Computed values

[DFT (PBEsol)] tetragonal Al4Pd5Mg (P4/mmm): lowest zone-center optical phonon frequency (negative if imaginary) = 61.31 cm^-1
[DFT (PBEsol)] cubic Zn2HfMg (Fm-3m): elastic tensor component C44 = 70.71 GPa, Poisson's ratio ν_H in the Hill approximation = 0.262, longitudinal wave speed c_L in a polycrystal = 4.458 km/s, transverse acoustic velocity v_T in polycrystalline form = 2.531 km/s, Debye temperature derived from elastic moduli = 326.8 K
[DFT-LDA] NiCu3 (P-6m2), (11-20) surface, 3.7 Å film: electronic density of states near the Fermi level (within about 0.2 eV) = 0.696 states/eV per atom, electron spin polarization in an energy window around E_F = -41.88 %, largest on-site spin moment = 0.623 μB
[DFT (r2SCAN)] CrRu3 (Pmmn), (001) surface, 13.8 Å film: average nearest-neighbor distance = 2.553 angstrom, geometric slab thickness excluding atomic radii = 12.15 angstrom, minimum interatomic distance = 2.514 angstrom
[DFT (r2SCAN)] Ga2Al3P3Sb2 (Imm2), neutral Ga-on-P antisite (next to 4 Al), 30-atom cell: mean outward relaxation of the nearest neighbours around the defect = 0.070 angstrom, maximum atomic displacement in the host lattice = 0.203 angstrom
[DFT (r2SCAN)] trigonal TlHgRbCl6 (P312): conduction-band effective mass = 0.89 mₑ
[OFR2] MgZnSn2As4 (I-4), Pb substituting for Sn (site 1 of 2), 1 in 10 (remark: doubtful: it includes the strain energy of another functional's geometry): substitution energy E_sub = 0.6 eV
[r2SCAN+SOC] (11-20) rhombohedral CrFrSe2 surface (R-3m), 3.9 Å film: surface energy = 0.2 J m-2
[DFT (r2SCAN)] Y2Ir4RhB4 (Fmmm), Pd substituting for Ir (site 1 of 2), 1 in 12: electronic density of states near the Fermi level (within about 0.4 eV) = 0.297 states/eV per atom
[PET-OMAD-S (machine-learned potential)] (0 1 0) monoclinic Ag2Sr2Ge surface (C2/c), 6.0 Å film: surface energy = 0.6 J m-2
[DFT (PBEsol)] CaIr2In7 (I4/mmm): lowest zone-center optical phonon frequency (negative if imaginary) = 46.24 cm^-1
[DFT (r2SCAN)] (0 1 0) monoclinic Ta4CN surface (C2/m), 9.3 Å film: average nearest-neighbor distance = 2.121 angstrom, geometric slab thickness excluding atomic radii = 7.661 angstrom, minimum interatomic distance = 2.065 angstrom
[DFT (PBEsol)] tetragonal Al4CuRu3 (P4/mmm): bulk elastic modulus = 195 GPa
[hybrid DFT (HSE06)] La2Mn3RhP4 (P-4m2), V substituting for Mn (site 3 of 3), 1 in 9 (remark: doubtful: a missing or small moment may come from starting with too little spin, or none): substitution energy E_sub = -1.9 eV
[DFT-LDA] (1 1 1) L12 Ni3Pt surface, 6.2 Å film: work function Φ = 5.6 eV
[LAK] VNICl3, two-dimensional crystal: valence band maximum below the vacuum level = 6.9 eV
[mTASK] (11-20) rhombohedral ordered MgS0.5Te0.5 surface (R3m), 8.5 Å film: valence band maximum below the vacuum level = 6.0 eV
[MACE-MPA-0 (machine-learned potential)] tetragonal Si7C (I-42m): ΔE_f = 0.1 eV/atom
[PET-MAD-S 1.6 (machine-learned potential)] monoclinic Rh4WV (P2/m): enthalpy of mixing ΔH_mix from the I4/mmm end members WRh2 and VRh2 = 9.663 meV/atom
[PET-OMat-S (machine-learned potential)] monoclinic TlBeCl3 (C2/m): bulk elastic modulus = 7 GPa
[PBEsol+DMFT] tetragonal CrCu4Se4 (I-42m), W_Cr, 1 in 4: max. long-lived d moment (PM state) = 3.370 μB, maximum instantaneous local moment of a d shell = 3.663 μB
[r2SCAN+rVV10] monoclinic NiC4N2H8O4 (C2/m), two-dimensional crystal, 1 layer: cleavage energy E_cl = 0.5 J m-2
[HSEsol] cubic CoPSe (cobalt phosphoselenide) (P2_13), (0 0 1) surface plane, 13.8 Å film: valence band maximum below the vacuum level = 5.7 eV
[DFT-LDA] dehydroxylated pyrophyllite (Al2Si4O11): calculated E_g = 4.6 eV
[DFT (r2SCAN)] (1 1 0) tetragonal Au3Nb2 surface (I4/mmm), 4.1 Å film: electronic density of states near the Fermi level (within about 0.2 eV) = 1.147 states/eV per atom
[DFT (PBEsol)] (0 0 1) tetragonal Ir4LaB4 surface (P4_2/n), 4.0 Å film: electronic density of states near the Fermi level (within about 0.2 eV) = 0.419 states/eV per atom
[r2SCAN+SOC] cubic Mg2Sr6N (Fm-3m): electronic density of states near the Fermi level (within about 0.4 eV) = 0.896 states/eV per atom
[EAM (force field)] (1 1 0) orthorhombic NiPt2Co surface (Pmm2), 4.3 Å film: surface energy = 2.4 J m-2
[SevenNet-0 (machine-learned potential)] Ta2W9Mo (I4/mmm), neutral Ta vacancy, 24-atom cell, from the pure elements: energy of formation = 3.5 eV
[DFT (PBEsol)] rhombohedral ZrNiF6 (R-3) (remark: doubtful): calculated largest energy gap near the Fermi level = 2.245 eV
[hybrid DFT (HSE06)] (1 0 0) tetragonal Pb2CsF5 surface (I4/mmm), 4.7 Å film (remark: doubtful: the cells may differ in a second way, such as a distortion that only some of them made, so their differences needn't come from the stated change): calculated E_g = 5.8 eV
[DFT-LDA] Hf2Zn2Ga (P4/mbm): electronic density of states near the Fermi level (within about 0.2 eV) = 0.465 states/eV per atom